We ran HSEsol on tetragonal ZrS4 (space group P4/nbm) and found that its magnetic moment is 0.00 Bohr magnetons per atom.